When Zr3Th2Ge4 (space group Pnma, #62) (face: (1 0 1)) is calculated with r2SCAN, the γ_(101) for the most stable termination is 1.54 J/m^2. We ran r2SCAN on orthorhombic perovskite calcium manganite (face: (1 0 1)) and found that its γ_(101) for the most stable termination is 0.86 J/m^2.